According to DFT-r2SCAN, monoclinic Ni2CoPt6Zn3 (C2/m, no. 12) has a longitudinal wave speed c_L in a polycrystal of 4.548 km/s, a polycrystalline shear wave velocity of 2.298 km/s and a Debye characteristic temperature from elastic data of 320.7 K.
According to DFT-PBEsol, monoclinic Al3CuLu2 (Cm, no. 8) has a longitudinal wave speed c_L in a polycrystal of 4.670 km/s, a polycrystalline shear wave velocity of 2.705 km/s and a Debye characteristic temperature from elastic data of 336.8 K.
At the GFN1-xTB (tight binding) level, Pd7Cu (Fm-3m) shows a longitudinal wave speed c_L in a polycrystal of 3.932 km/s, a polycrystalline shear wave velocity of 1.430 km/s and a Debye characteristic temperature from elastic data of 194.0 K.
At the SevenNet-l3i5 (machine-learned potential) level, cubic V2Nb (Fd-3m, no. 227) shows a longitudinal wave speed c_L in a polycrystal of 5.850 km/s, a polycrystalline shear wave velocity of 2.143 km/s and a Debye characteristic temperature from elastic data of 291.4 K.
According to DFT-PBEsol, orthorhombic Ga5P2As2Sb (Imm2, no. 44) has a longitudinal wave speed c_L in a polycrystal of 5.060 km/s, a polycrystalline shear wave velocity of 2.951 km/s and a Debye characteristic temperature from elastic data of 344.4 K.
At the DFT-PBEsol level, monoclinic GaAlLi2I8 (C2, no. 5) (remark: doubtful: it relaxed to a cell whose proportions differ from the given one's by over 8%) shows a longitudinal wave speed c_L in a polycrystal of 1.634 km/s, a polycrystalline shear wave velocity of 0.923 km/s and a Debye characteristic temperature from elastic data of 90.13 K.
According to PET-OMAD-S (machine-learned potential), pyrite-type RuS2 (Pa-3) has a longitudinal wave speed c_L in a polycrystal of 7.247 km/s, a polycrystalline shear wave velocity of 4.349 km/s and a Debye characteristic temperature from elastic data of 587.9 K.
According to DFT-PBEsol, monoclinic NbZrTa4C2N4 (Cm, no. 8) has a longitudinal wave speed c_L in a polycrystal of 6.427 km/s, a polycrystalline shear wave velocity of 3.550 km/s and a Debye characteristic temperature from elastic data of 517.7 K.